Computed values

1. ZnBH5 [C2/c]: HSE06 calculated band gap 3.82 eV
2. Ni₅Fe₂Cr [I4/mmm], under biaxial strain of -2% in the (001) plane: r²SCAN (remark: doubtful: it relaxed to a cell whose proportions differ from the given one's by over 8%) net moment 1.61 μB/atom
3. GaTi₃ [I4/mmm], under biaxial strain of +1% in the (001) plane: PBEsol density of states within about 0.2 eV of the Fermi level 0.964 states/eV per atom, mean Fermi velocity 2.469 10⁵ m/s, energy relative to the unstrained cell 1.793 meV/atom, mean in-plane stress, positive in tension 2.072 GPa
4. Mn2AlAu [P4/mmm], on the lattice of Mn2AlZn: PBEsol density of states within about 0.2 eV of the Fermi level 1.173 states/eV per atom, mean Fermi velocity 1.875 10⁵ m/s, spin polarisation near the Fermi level -61.52 %, largest spin moment on one atom 2.456 μB, orbital moment of the most magnetic element 0.044 μB
5. B7As3Sb4 [R3]: HSE06 calculated band gap 1.52 eV
6. cesium tin bromide [P4/mbm], under biaxial strain of +3% in the (001) plane, other dimensions fixed: M06-2X calculated smallest direct gap 3.493 eV
7. Zn₂SbTi₃O₈ [R3̄m], under biaxial strain of -1% in the (101̄0) plane: HSE06 density of states within about 0.4 eV of the Fermi level 0.209 states/eV per atom
8. Y2Ga2Ge2N [I4/mmm]: LAK density of states within about 0.2 eV of the Fermi level 0.331 states/eV per atom
9. IrUGe₂ [Immm]: LDA volume 18.0 Å³/atom
10. Nb₄Ti₂ZrHfGe₄ [Amm2], P = 4 GPa: TM density of states within about 0.4 eV of the Fermi level 0.543 states/eV per atom
11. ZnCa₂Ge [Fm3̄m], lattice parameters set to Ca₂ZnSn values: PBEsol longitudinal speed of sound in a polycrystal 4.192 km/s, transverse speed of sound in a polycrystal 2.701 km/s, elastic Debye temperature 299.5 K
12. Al₃Ga₂B₃N₈ [P6̄m2]: rVV10 (remark: doubtful: it includes the strain energy of another functional's geometry) energy of formation -0.25 eV/atom
13. Al₂SSe₂ [I4₁md], P = 4 GPa: AM05 mean electron mass 0.42 m_e
14. Bi₂Lu₂Cs₂S [I4/mmm]: r²SCAN density of states within about 0.2 eV of the Fermi level 0.242 states/eV per atom
15. Ti3Rh2Cu2Al [Pmm2]: PET-OMat-S (machine-learned potential) shear modulus (Hill average) 43.53 GPa, Young's modulus (Hill average) 118.0 GPa, Poisson's ratio (Hill average) 0.355, longitudinal speed of sound in a polycrystal 5.228 km/s, transverse speed of sound in a polycrystal 2.478 km/s, elastic Debye temperature 338.5 K
16. TaTl₂RbSe₄ [I4̄2m]: PET-OMat-S (machine-learned potential) energy of formation -0.79 eV/atom
17. Hg₆Cd₄TeS₃Se₆ [Pm]: HSE06 calculated band gap 0.25 eV
18. Al₄Fe₃Mn₂ [P3̄m1], P = 4 GPa: PBEsol density of states within about 0.2 eV of the Fermi level 0.861 states/eV per atom, spin polarisation near the Fermi level -26.00 %, largest spin moment on one atom 1.631 μB
19. Hf₂SiGeO₈ [I4̄m2]: r²SCAN calculated smallest direct gap 5.619 eV
20. CoPSe [P21/c], +1.2% biaxial strain in the (100) plane: TPSS (remark: doubtful: the gap is so narrow that the bands may be crossed or inverted) calculated band gap 0.02 eV
21. WMoTl₂SrO₈ [R3m]: GAM hole mass (harmonic mean over directions) 1.295 m_e
22. ScZr2Au3Al3 [Amm2]: PBEsol+SOC volume 18.1 Å³/atom
23. BaSr4Ca4 [I4/mmm]: PBEsol bulk modulus 14 GPa
24. Ag2TiTe3 [Cmc21]: SevenNet-0 (machine-learned potential) lowest optical phonon at the zone centre (negative if imaginary) 17.34 cm⁻¹